Crystal & Space group & Case & Method & Remark & Result \\
\hline
elemental silicon-I & - & substitutional Pd atom, net spin 1 μB at charge +1 and 0 μB at charge 0 & r2SCAN & the spin is unsure; such values missed their lab check & Franck–Condon energy E$_{FC}$ in final charge state +1, from the ground-state geometry of initial charge state 0 0.11 eV; Huang–Rhys factor in charge state +1, starting from the geometry of charge state 0 8.9; effective mode energy in charge state +1, one-dimensional +1/0 configuration coordinate 12 meV; Franck–Condon energy E$_{FC}$ in final charge state 0, from the ground-state geometry of initial charge state +1 0.17 eV; Huang–Rhys factor in charge state 0, starting from the geometry of charge state +1 11; effective mode energy in charge state 0, one-dimensional +1/0 configuration coordinate 15 meV \\
4H-SiC & P63mc & Au on Si's site, on the hexagonal site of Si, net spin 2 μB at charge +1 and 3 μB at charge 0 & HISS & such values missed their lab check & Franck–Condon energy E$_{FC}$ in final charge state +1, from the ground-state geometry of initial charge state 0 0.25 eV; Huang–Rhys factor in charge state +1, starting from the geometry of charge state 0 3.8; effective mode energy in charge state +1, one-dimensional +1/0 configuration coordinate 53 meV; Franck–Condon energy E$_{FC}$ in final charge state 0, from the ground-state geometry of initial charge state +1 0.27 eV; Huang–Rhys factor in charge state 0, starting from the geometry of charge state +1 3.9; effective mode energy in charge state 0, one-dimensional +1/0 configuration coordinate 56 meV \\
w-aluminium nitride & - & H interstitial defect, net spin 0 μB at charge +1 and 1 μB at charge 0, in a metastable form at charge 0 & HSE06 & one charge is never the lowest (negative U); from an extrapolated curve; such values missed their lab check & Franck–Condon energy E$_{FC}$ in final charge state 0, from the ground-state geometry of initial charge state +1 1.37 eV; Huang–Rhys factor in charge state 0, starting from the geometry of charge state +1 32 \\
HfSiO4 & I41/amd & P on Si's site, net spin 0 μB at charge +1 and 1 μB at charge 0 & r2SCAN & one charge is never the lowest (negative U); such values missed their lab check & Franck–Condon energy E$_{FC}$ in final charge state +1, from the ground-state geometry of initial charge state 0 2.99 eV; Huang–Rhys factor in charge state +1, starting from the geometry of charge state 0 63; effective mode energy in charge state +1, one-dimensional +1/0 configuration coordinate 45 meV; effective mode energy in charge state 0, one-dimensional +1/0 configuration coordinate 43 meV; photoluminescence linewidth at 0 K for recombination of a valence-band hole with the defect in charge state 0 0.83 eV \\
hafnium(IV) oxide (HfO$_{2}$) & Pca2$_{1}$, No. 29 & Ti dopant on a Hf site, net spin 0 μB at charge 0 and 1 μB at charge -1 & HSE06 & such values missed their lab check & Franck–Condon energy E$_{FC}$ in final charge state 0, from the ground-state geometry of initial charge state -1 1.06 eV; Huang–Rhys factor in charge state 0, starting from the geometry of charge state -1 21; effective mode energy in charge state 0, one-dimensional 0/-1 configuration coordinate 45 meV; Franck–Condon energy E$_{FC}$ in final charge state -1, from the ground-state geometry of initial charge state 0 1.12 eV; Huang–Rhys factor in charge state -1, starting from the geometry of charge state 0 23; effective mode energy in charge state -1, one-dimensional 0/-1 configuration coordinate 43 meV \\
hexagonal gallium mononitride & - & vacancy-Sn pair ($\mathrm{Vac_{N}}$–$\mathrm{Sn_{Ga}}$), net spin 0 μB at charge +2 and 1 μB at charge +1 & HSE06 & such values missed their lab check & Franck–Condon energy E$_{FC}$ in final charge state +2, from the ground-state geometry of initial charge state +1 0.76 eV; Huang–Rhys factor in charge state +2, starting from the geometry of charge state +1 29; effective mode energy in charge state +2, one-dimensional +2/+1 configuration coordinate 23 meV; effective mode energy in charge state +1, one-dimensional +2/+1 configuration coordinate 23 meV; photoluminescence linewidth at 0 K for recombination of a valence-band hole with the defect in charge state +1 0.39 eV \\
indium gallium zinc oxide (InGaZnO$_{4}$) & P2/m, No. 10 & O vacancy defect, with its cations ordered, on the O site with 3 In + 1 Zn neighbours at a mean 2.12 Å, net spin 0 μB at charge +2 and 1 μB at charge +1, in a metastable form at charge +2 & HISS & one charge is never the lowest (negative U); from an extrapolated curve; such values missed their lab check & Franck–Condon energy E$_{FC}$ in final charge state +1, from the ground-state geometry of initial charge state +2 0.95 eV; Huang–Rhys factor in charge state +1, starting from the geometry of charge state +2 37 \\
germanium-I & - & substitutional Mn atom, net spin 3 μB at charge 0 and 4 μB at charge -1 & DD-r2SCAN & may be a broken-symmetry spin state; depends on the cell's size; such values missed their lab check & Franck–Condon energy E$_{FC}$ in final charge state 0, from the ground-state geometry of initial charge state -1 0.03 eV; Huang–Rhys factor in charge state 0, starting from the geometry of charge state -1 4.1; effective mode energy in charge state 0, one-dimensional 0/-1 configuration coordinate 8 meV; Franck–Condon energy E$_{FC}$ in final charge state -1, from the ground-state geometry of initial charge state 0 0.04 eV; Huang–Rhys factor in charge state -1, starting from the geometry of charge state 0 4.3; effective mode energy in charge state -1, one-dimensional 0/-1 configuration coordinate 10 meV \\
baddeleyite (zirconium(IV) oxide) & - & Te dopant on an O site, on the O site with 4 Zr neighbours at a mean 2.21 Å, net spin 1 μB at charge +5 and 0 μB at charge +4, in a metastable form at charge +5 & HISS & it has rearranged away from the named sites; one charge is never the lowest (negative U); an unsure charge correction; such values missed their lab check & Franck–Condon energy E$_{FC}$ in final charge state +5, from the ground-state geometry of initial charge state +4 0.98 eV; Huang–Rhys factor in charge state +5, starting from the geometry of charge state +4 30; effective mode energy in charge state +5, one-dimensional +5/+4 configuration coordinate 26 meV; Franck–Condon energy E$_{FC}$ in final charge state +4, from the ground-state geometry of initial charge state +5 1.21 eV; Huang–Rhys factor in charge state +4, starting from the geometry of charge state +5 38; effective mode energy in charge state +4, one-dimensional +5/+4 configuration coordinate 27 meV \\
beta-trisilicon tetranitride & - & C interstitial defect, net spin 1 μB at charge +1 and 2 μB at charge 0, in a metastable form at charge 0 & r2SCAN & such values missed their lab check & Franck–Condon energy E$_{FC}$ in final charge state +1, from the ground-state geometry of initial charge state 0 1.22 eV; Huang–Rhys factor in charge state +1, starting from the geometry of charge state 0 16; effective mode energy in charge state +1, one-dimensional +1/0 configuration coordinate 72 meV; effective mode energy in charge state 0, one-dimensional +1/0 configuration coordinate 46 meV; photoluminescence linewidth at 0 K for recombination of a valence-band hole with the defect in charge state 0 0.44 eV \\
low quartz (silicon(IV) oxide) & - & Fe interstitial defect, net spin 3 μB at charge +1 and 4 μB at charge 0, in a metastable form at charge +1 & r2SCAN & the spin is unsure; from an extrapolated curve; such values missed their lab check & Franck–Condon energy E$_{FC}$ in final charge state 0, from the ground-state geometry of initial charge state +1 1.89 eV \\
alpha-aluminum(III) oxide & R$\bar{3}$c, No. 167 & Se dopant on an O site, net spin 1 μB at charge +5 and 0 μB at charge +4 & r2SCAN & it has rearranged away from the named sites; an unsure charge correction; such values missed their lab check & Franck–Condon energy E$_{FC}$ in final charge state +5, from the ground-state geometry of initial charge state +4 1.18 eV; Huang–Rhys factor in charge state +5, starting from the geometry of charge state +4 29; effective mode energy in charge state +5, one-dimensional +5/+4 configuration coordinate 32 meV; Franck–Condon energy E$_{FC}$ in final charge state +4, from the ground-state geometry of initial charge state +5 1.26 eV; Huang–Rhys factor in charge state +4, starting from the geometry of charge state +5 25; effective mode energy in charge state +4, one-dimensional +5/+4 configuration coordinate 41 meV \\